Ba2SrV3O9 (P-3m1) was studied in r2SCAN+D3(BJ) (remark: doubtful: it includes the strain energy of another functional's geometry), where its ΔHf equals -3.03 eV/atom.

Ti2TaNbSe8 (Cm) was studied in PET-OMAD-S (machine-learned potential), where its ΔHf equals -0.77 eV/atom.

Within TM, WCo2Ni (I4/mmm) (remark: doubtful: it includes the strain energy of another functional's geometry) is found to have a ΔHf of -0.02 eV/atom.

FePt2Ni2 (R3m) was studied in PET-OMat-S (machine-learned potential), where its ΔHf equals -0.06 eV/atom.

ScGaIn2N4 (Pm) was studied in DFT-PBEsol, where its ΔHf equals -0.54 eV/atom.

Within rSCAN, TlSe-type thallium indium ditelluride (remark: doubtful: it includes the strain energy of another functional's geometry) is found to have a ΔHf of -0.46 eV/atom.

Within DFT-r2SCAN, TiHf5Zr3 (P-62m) is found to have a ΔHf of 0.04 eV/atom.

AgCu2GaS4 (Pmn21) was studied in DFT (LDA) (remark: doubtful: it includes the strain energy of another functional's geometry), where its ΔHf equals -0.37 eV/atom.

Within PET-OMat-S+D3(BJ) (machine-learned potential), Rb2LiCrBr6 (P-3m1) is found to have a ΔHf of -1.63 eV/atom.

CdAt2 (R-3m) was studied in r2SCAN+D3(BJ), where its ΔHf equals -0.79 eV/atom.

sodium hexafluorotitanate (P-31m) was studied in DFT (LDA), where its ΔHf equals -3.37 eV/atom.

Within DFT (LDA), InSiS3 (C2/m) (remark: doubtful: it includes the strain energy of another functional's geometry) is found to have a ΔHf of -0.64 eV/atom.

Within SevenNet-l3i5 (machine-learned potential), Nb8B4Sn2SeS (Imm2) is found to have a ΔHf of -0.58 eV/atom.

Within MACE-MPA-0 (machine-learned potential), Mn2CrGeN (I4/mcm) (remark: doubtful) is found to have a ΔHf of -0.32 eV/atom.

Ti3Ir2In3 (P-62m) was studied in DFT-HSE06 (remark: doubtful: it includes the strain energy of another functional's geometry), where its ΔHf equals -0.65 eV/atom.

Within DFT-HSE06, Cu2InSb (Pmc2_1) is found to have a ΔHf of 0.01 eV/atom.